SnZn2SiP4 [I-4, tetragonal], Pb_Si, 1 in 5 | PET-OMat-S (machine-learned potential) | energy of substitution: 1.46 eV
CuPd3Se6 [R3, rhombohedral], Fe_Pd (site 1 of 3), 1 in 12 | DFT-LDA (remark: doubtful: it includes the strain energy of another functional's geometry) | energy of substitution: 0.10 eV
Ga8P2As5Sb [Pm], Zn substituting for Ga (site 5 of 8), 1 in 16 | PET-MAD-S 1.6 (machine-learned potential) | energy of substitution: 0.44 eV
BaMnGa3 [P4/mmm], Zn substituting for Ga, 1 in 18 | r2SCAN meta-GGA (remark: doubtful) | energy of substitution: 0.79 eV
eta-Ti3N2 [R-3m], C substituting for N, 1 in 14 | DFT (PBEsol) | energy of substitution: 1.93 eV
BaMg2Sb2 [C2/c], Te substituting for Sb, 1 in 16 | DFT (PBEsol) | energy of substitution: 0.01 eV
ordered W0.5Mo0.5Si [P4mm, tetragonal], Mn_Mo, 1 in 8 | r2SCAN meta-GGA | energy of substitution: 0.95 eV
AlGa5AsSb5 [P3m1, trigonal], Cd_Ga (site 2 of 5), 1 in 15 | DFT-LDA (remark: doubtful: it includes the strain energy of another functional's geometry) | energy of substitution: 0.76 eV
Ag2ZnGeTe4 [I-4], Bi substituting for Te, 1 in 16 | r2SCAN meta-GGA | energy of substitution: 1.36 eV
rhombohedral bismuth ferrite, Te_Bi, 1 in 6 | DFT (PBEsol) | energy of substitution: 1.59 eV
gamma′-trinickel aluminide [Pm-3m, cubic], Co_Al, 1 in 8 | DFT (PBEsol) | energy of substitution: 1.92 eV
Pb3Ga3Ge2SbO14 [P321], Cu substituting for Pb, 1 in 6 | PET-OMat-S (machine-learned potential) | energy of substitution: 2.75 eV
theta-Al2O3 [C2/m], Ge substituting for O (site 2 of 3), 1 in 36 | r²SCAN+D3(BJ)-ATM | energy of substitution: 12.73 eV
bixbyite vanadium(III) oxide, Co_V (site 1 of 2), 1 in 16 | r2SCAN meta-GGA (remark: doubtful: the reference from which the result counts may be unsound) | energy of substitution: 2.87 eV
pyrochlore indium germanate, Pt_In, 1 in 8 | DFT (PBEsol) | energy of substitution: 4.23 eV
Sn3Pd12Mo [P4/mmm, tetragonal], Ga_Sn (site 1 of 2), 1 in 6 | r²SCAN+rVV10 | energy of substitution: 0.01 eV